Sc$_{2}$TiAuO in P4/mmm by r²SCAN => magnitude of e²qQ/h at the Ti site 21.8 MHz, highest-frequency Ti NQR line 4.66 MHz, zz component of the O electric-field-gradient tensor in its principal axis system 0.81 ×10²¹ V/m², asymmetry parameter of the electric field gradient at O 0.00, magnitude of e²qQ/h at the O site 0.499 MHz, highest-frequency O NQR line 0.150 MHz
Ti$_{3}$V$_{3}$Ir$_{2}$ in R32 by r²SCAN => zz component of the Ti electric-field-gradient tensor in its principal axis system 4.29 ×10²¹ V/m², asymmetry parameter of the electric field gradient at Ti 0.05, magnitude of e²qQ/h at the Ti site 25.7 MHz, highest-frequency Ti NQR line 5.50 MHz, zz component of the V electric-field-gradient tensor in its principal axis system 3.12 ×10²¹ V/m², asymmetry parameter of the electric field gradient at V 0.03
La$_{2}$Pd$_{2}$Pt$_{4}$P in I4/mmm by r²SCAN => hyperbolic bandwidth 0.00 eV, average interband dielectric loss factor ε″ over the 800–2500 nm band 35
face-centered cubic zirconium by r²SCAN => real part of the dielectric constant at a wavelength of 633 nm -5.5, ε$_{2}$ at 633 nm 18